Calculated properties

| formula | symmetry | functional | remark | formation energy [eV/atom] |
|---|---|---|---|---|
| Rb2HgGeSe4 | I-4 | r2SCAN+D3(BJ) | doubtful: it includes the strain energy of another functional's geometry | -0.8 |
| tetragonal CuGeAs$_{2}$ | I-42d | DFT (PBEsol) | - | 0.0 |